First-principles data

r2SCAN+U run on CuNa2O8V2 (space group No. 4) finished: modulus of rigidity = 18 GPa, Young's modulus of elasticity = 46 GPa
r2SCAN+rVV10 run on GeKS3Y (space group No. 11) finished: modulus of rigidity = 21 GPa, Young's modulus of elasticity = 52 GPa
DFT (r2SCAN) run on MnTaN2 (space group Cmcm) finished: modulus of rigidity = 139 GPa, Young's modulus of elasticity = 344 GPa
DFT (r2SCAN) run on LiZnSiPN4 (space group I-4) finished: modulus of rigidity = 117 GPa, Young's modulus of elasticity = 291 GPa
DFT (r2SCAN) run on La2ThO5 (space group R-3m) finished: modulus of rigidity = 60 GPa, Young's modulus of elasticity = 156 GPa
DFT (r2SCAN) run on Al39Ti19Zr2 (space group No. 25) finished: modulus of rigidity = 88 GPa, Young's modulus of elasticity = 210 GPa
DFT (r2SCAN) run on Ir2Nd2O7 (space group No. 44) finished: modulus of rigidity = 67 GPa, Young's modulus of elasticity = 180 GPa
r2SCAN+U run on MoO6Sr3 (space group No. 148) finished: modulus of rigidity = 38 GPa, Young's modulus of elasticity = 101 GPa
DFT (r2SCAN) run on HfPdGe (space group F-43m) finished: modulus of rigidity = 60 GPa, Young's modulus of elasticity = 159 GPa
DFT (r2SCAN) run on MnO5SiSr (space group No. 2) finished: modulus of rigidity = 72 GPa, Young's modulus of elasticity = 178 GPa
DFT (r2SCAN) run on LiMgO6TaTi (space group No. 146) finished: modulus of rigidity = 84 GPa, Young's modulus of elasticity = 214 GPa
DFT (r2SCAN) run on In4Mg3N6 (space group No. 164) finished: modulus of rigidity = 50 GPa, Young's modulus of elasticity = 133 GPa
DFT (r2SCAN) run on MoSiTi2 (space group No. 216) finished: modulus of rigidity = 27 GPa, Young's modulus of elasticity = 78 GPa
r2SCAN+rVV10 run on Pt2Sb3Te (space group No. 4) finished: modulus of rigidity = 56 GPa, Young's modulus of elasticity = 145 GPa
DFT (r2SCAN) run on CrZr30TiO15N33 (space group P1) finished: modulus of rigidity = 91 GPa, Young's modulus of elasticity = 237 GPa
r2SCAN+D4 run on Hf5TiTe4 (space group Cmmm) finished: modulus of rigidity = 33 GPa, Young's modulus of elasticity = 80 GPa